| compound | space group | system | theory | result |
|---|---|---|---|---|
| Cd2STe(010) surface | Pmc21 | 22.5 Å thick | GGA-PBEsol | ionisation energy 5.21 eV |
| BaSrIrGa | Cm | - | GGA-PBEsol | lattice parameter along the a axis 7.524 Å; unit-cell edge length b 4.344 Å; c 8.583 Å; mass per unit volume 6.025 g cm⁻³; average nearest-neighbor distance 2.867 Å; mean nearest-neighbour (NN) distance of gallium for a coordination number of 3 2.508 Å |